We ran HSE on orthorhombic Cl6MgZn2 (I212121) and found that its theoretical E_g (direct) is 5.87 eV.